Computed values

crystal  space group  method  remark  net magnetization [μ_B/atom]  observed
V<sub>2</sub>CuS<sub>4</sub>  Fd-3m, #227  B3LYP  -  0.44  -
Ni31Si12  P321  r2SCAN0  -  0.01  -
C15 V<sub>2</sub>Hf  Fd-3m, #227  revTPSS  -  0.00  -
LuCo3  R-3m  r2SCAN0  -  1.14  -
LuNi2B2C  I4/mmm  r2SCANh  -  0.06  -
AlB2-type MnB<sub>2</sub>  -  revPBE  in its own antiferromagnetic order  0.00  saturation moment per atom 0.19 μB (per Mn atom, corrected for Mn3B4 impurity)
MnBi<sub>2</sub>Te<sub>4</sub>  R-3m, #166  BLYP  it relaxed far from the starting structure; in its own antiferromagnetic order  0.00  -
ZnMn<sub>2</sub>As<sub>2</sub>  P-3m1, #164  SCAN  in its own antiferromagnetic order  0.00  -
La<sub>5</sub>Si<sub>3</sub>  I4/mcm, #140  r2SCAN0  -  0.02  -
CsCl-type RhY  -  RPBE  -  0.00  -
perovskite NiKF<sub>3</sub>  -  r2SCAN+U  in its own antiferromagnetic order  0.00  -
filled skutterudite Fe<sub>4</sub>CeP<sub>12</sub>  Im-3, #204  r2SCAN+D3  -  0.00  -